First-principles data

ωB97M-V/C-PCM//B3LYP-D4 run on the aqueous cleavage of the W-O bond of WO2(OH)-OWO2OH (a cluster model of WO3) by F⁻, 1 further explicit water, etchant at 1 mol/L, a path on which the metal first binds the new group (remark: this method missed its lab check; in ωB97M-V/SMD it lies below a neighboring minimum, so is no barrier from that side; includes the metal's uptake of water; the metal may hold too few waters; with so few waters the separated reactants lie too high, so the etchant seems too reactive; forms with a further bridge, which can be much lower, were left out) finished: Gibbs energy of the second transition state relative to the separated reactants (W-O forms, W-O breaks and H transfer, 25 °C) = -101.7 kJ/mol
ωB97M-V//ωB97X-D3(BJ) run on bimolecular gas-phase exchange GaF3 + SiH(CH3)3 → GaHF2 + SiF(CH3)3 (remark: not checked against measurements) finished: ΔHr(T = 298 K) = -105.7 kJ mol⁻¹, Gibbs free energy change for the reaction at 100 °C and 1 bar = -108.0 kJ mol⁻¹, Gibbs free energy change for the reaction at 200 °C and 1 bar = -108.7 kJ mol⁻¹, Gibbs free energy change for the reaction at 300 °C and 1 bar = -109.4 kJ mol⁻¹, Gibbs free energy change for the reaction at 400 °C and 1 bar = -110.2 kJ mol⁻¹
r²SCAN run on Mo2C in Pbcn, V migration by the vacancy mechanism, on Mo's site, paired with a vacancy of Mo, axes a < c < b, rich limits set by the pure elements or spontaneous vacancies, ignoring other compounds (remark: this method missed its lab check; a structure wasn't relaxed in its final electronic state; diffusion in real samples may be far faster) finished: diffusion activation energy at the equilibrium vacancy concentration under Mo-rich conditions = 5.05 eV, diffusion activation energy at the equilibrium vacancy concentration under C-rich conditions = 4.79 eV
transition-state theory with Eckart tunneling on PW6B95-D3(BJ)//ωB97X-D3(BJ) run on the gas-phase silylation SnCl2 + SiH2Cl2 → Sn(SiHCl2)Cl + HCl (remark: not checked against measurements) finished: common logarithm of the high-pressure limiting rate coefficient in cm³ molecule⁻¹ s⁻¹ at 100 °C = -32.5, common logarithm of the high-pressure limiting rate coefficient in cm³ molecule⁻¹ s⁻¹ at 200 °C = -28.7, common logarithm of the high-pressure limiting rate coefficient in cm³ molecule⁻¹ s⁻¹ at 300 °C = -26.2, common logarithm of the high-pressure limiting rate coefficient in cm³ molecule⁻¹ s⁻¹ at 400 °C = -24.4
HSE06 on r2SCAN geometries run on amorphous gallium-zinc oxide (1:1 Ga:Zn), O atom (bonded to 2 Ga and 1 Zn; 2.68 Å from the defect) at interstitial H (charge -1; as H on metal; nearest metals Ga at 1.6 Å, Zn at 2.1 Å, Ga at 2.9 Å, Zn at 3.0 Å and Zn at 3.3 Å) (remark: such values missed their lab check; a learned potential made the glass; usually not the lowest form at this charge) finished: ¹⁷O quadrupolar coupling constant C_Q = 6.51 MHz
optB86b-vdW on r2SCAN geometries run on Ni2Al3 in #164, Zn dissolved, Δμi ≤ 0 and vacancy E_f ≥ 0 as the only bounds on the rich limits, no limits from other compounds (remark: the same calculation in r2SCAN missed its lab check; this route is in doubt) finished: equilibrium activation energy for diffusion by the Ni vacancy mechanism, relative to its most stable site (Ni-rich limit) = 6.24 eV, equilibrium activation energy for diffusion by the Al vacancy mechanism, relative to its most stable site (Ni-rich limit) = 2.55 eV, equilibrium activation energy for diffusion by the Ni vacancy mechanism, relative to its most stable site (Al-rich limit) = 3.03 eV, equilibrium activation energy for diffusion by the Al vacancy mechanism, relative to its most stable site (Al-rich limit) = 4.49 eV
HSE06 run on P21/c ZrO2 with 6.25% of the cations replaced by Sr and 12.5% by Nb, zero stress, one Zr26Nb4Sr2O64 special quasirandom structure (SQS) (remark: not checked against measurements) finished: calculated band gap Eg (counting any defect levels) = 4.64 eV
r2SCAN molecular dynamics run on gallium nitride in #186, knocked-on nitrogen atom, 192-atom wurtzite supercell at 0 K, primary knock-on atom bound to 4 Ga, impulse approx. 3° from [000-1] and 3° from aiming at a bonded neighbour, launch line offset 0.1 Å from the Ga atom 1.9 Å ahead finished: largest single-atom E_kin excluding the struck atom, following a recoil of 35.7 eV = 15.6 eV, largest single-atom E_kin excluding the struck atom, following a recoil of 42.8 eV = 19.2 eV, largest single-atom E_kin excluding the struck atom, following a recoil of 51.4 eV = 23.6 eV, largest single-atom E_kin excluding the struck atom, following a recoil of 61.6 eV = 29.0 eV
r2SCAN+rVV10 run on O adsorbed at 26.5 per nm² on H-terminated Ge(110) (one H on each top Ge), 1.36 nm² surface cell (remark: a rebuilt layer, which a real surface needn't reach; this method missed its lab check on level shifts) finished: shift of the vacuum level from the unmodified surface, relative to the potential deep in the slab = 1.53 eV
r²SCAN run on amorphous In-Ga-Zn oxide (In:Ga:Zn = 1:4:1), O atom (bonded to 1 In, 1 Ga and 1 Zn; 3.23 Å from the defect) at interstitial H (charge -1; as H on metal; nearest metals Ga at 1.6 Å, Ga at 1.6 Å, Ga at 2.5 Å, Ga at 3.1 Å and Ga at 3.3 Å) (remark: not checked against measurements; a learned potential made the glass; usually not the lowest form at this charge; includes a lasting rearrangement of the glass; without the cell's charged background, about 0.2 eV higher per unit of positive charge; with the core hole its sign may differ) finished: initial-state ΔBE(O 1s) vs. the O mean in the defect-free film = -0.02 eV, initial-state O 1s core-level binding energy shift relative to the same atom in the defect-free structure = -0.06 eV
HSE06 run on monoclinic HfO2 in P21/c, Ba on Hf's site next to F on O's site, on the O site with 3 Hf neighbours at a mean 2.08 Å, net spin 1 μB at charge -2 and 0 μB at charge -3 (remark: it has rearranged away from the named sites; one charge is never the lowest (negative U); the host also self-traps holes; such energies were too low in their lab check) finished: photon energy of vertical emission on hole capture at charge -3, if radiative = 4.66 eV
LAK ΔSCF on r2SCAN geometries run on amorphous oxide with a metal composition of In:Ga:Zn = 5:1:6, In atom (with a share of the trapped electrons; neighbours O at 2.05, 2.18 and 2.21 Å; nearest metal In at 2.90 Å; 2.69 Å from the defect) at an O vacancy holding one H (charge -1; as H on metal; the missing O was bonded to 1 In and 2 Zn; nearest metals Zn at 1.9 Å, Zn at 2.0 Å, In at 2.4 Å, In at 2.7 Å and Zn at 2.8 Å) (remark: not checked against measurements; a learned potential made the glass; metals trap two of the electrons, and in HSE06 such forms are almost never as stable as charge +1; without the cell's charged background, about 0.2 eV higher per unit of positive charge) finished: core-electron binding energy shift ΔCEBE of In 3d from the In mean in the defect-free film = 0.19 eV
r2SCAN+rVV10 run on uncovered (111) face of rhodium, band of the rock of CH3 bonded to Si (mixed with the antisymmetric Si-C stretch of CH3 bonded to Si; the lower in wavenumber of 2 such; 3 modes per cell) at the reacting site after the step SiMe3(NMe2) → SiMe3* + NMe2*, cell area 1.0 nm² (remark: not checked against measurements; the product may have lower forms) finished: IR band intensity per simulation cell (electric field along the surface normal) = 0.9 km/mol
rev-vdW-DF2 run on silicon (001) (clean, 2x1 reconstruction), band of the bend of SiH bonded to Ge and two Si (2 modes per cell) at the reacting site after the step SiHCl3(g) → SiCl3* + H* (at the two atoms of one dimer (bare Si and bare Ge)), cell area 2.4 nm² (remark: not checked against measurements; the product may have lower forms) finished: IR band intensity per simulation cell (electric field along the surface normal) = 0.2 km/mol
r²SCAN run on Y at the coincidence interface of Mo(110) with Al-terminated α-Al2O3(0001), substituting on the most open Mo site, one solute atom per 0.77 nm², matched at 11:4 surface cells, rotated by 7.1°, Al2O3 strained by 2.4% and -3.9% (remark: not checked against measurements; an idealized interface, with no sites tried inside the Al2O3; the cell's two interfaces act on each other across the thin layer; the solute relaxes over 1 Å off that site) finished: segregation energy from substitutional solution in bulk molybdenum (negative when the solute is bound) = -1.51 eV
HISS run on C_i near the interface of nitrided SiO2 with polar-face 4H-SiC, 5.5 Å into the amorphous SiO2 from interface 1, the Si face, (0001), of 4H-SiC against nitrided SiO2, bonded to 1 O + 1 Si at charge +2, bonded to 1 O + 2 Si at charge -1, Fermi level at the VBM of 4H-SiC, against graphite (remark: one site in one model; includes a wider rearrangement of the stack; not checked against measurements) finished: formation energy (q = +2) = 2.54 eV, formation energy (q = 0) = 4.13 eV